DFT results

r²SCAN run on triclinic BeHgZn2Te2Se2 [P1] finished: formation energy = -0.55 eV/atom